formula	symmetry	case	functional	result	measured
GaAlO3	Cm, monoclinic	-	r2SCAN+D3(BJ)	average volume per atom 9.9 Å^3/atom	-
ZrSnS4	-	isolated sheet	r²SCAN	calculated Eg 0.61 eV	-
TaVS2Se2	P3m1, trigonal	-	vdW-DF2	magnetic moment 0.16 μB per atom	-
LiTaO3	C2/c, monoclinic	-	PBE0@PBE	calculated Eg 6.76 eV	LiTaO3 (R3c): band gap = 4.7 eV